Simulation summary

RPBE on rescaled r²SCAN geometries gives Cl<sub>i</sub> in ditantalum nitride (Ta<sub>2</sub>N) (P-31m) (host N forced off its site and replaced there by Cl, exposed to 1 bar Cl<sub>2</sub> gas, compound formation suppressed) (remark: not checked against measurements; the lowest interstitial has a host atom off its site, which may take a high barrier to reach) a log10 of the equilibrium concentration of dissolved Cl in atoms per host atom at 100 °C of -82.5, a log10 of the equilibrium concentration of dissolved Cl in atoms per host atom at 400 °C of -48.1 and a log10 of the equilibrium concentration of dissolved Cl in atoms per host atom at 800 °C of -32.1.
r²SCAN+rVV10 gives Mg-Nb co-doped wurtzite GaN with 25% Mg and 12.5% Nb on the cation sites (fully relaxed, single Ga<sub>30</sub>Mg<sub>12</sub>Nb<sub>6</sub>N<sub>48</sub> SQS) (remark: not checked against measurements) a cell length a of 3.260 Å and a cell parameter c of 5.215 Å.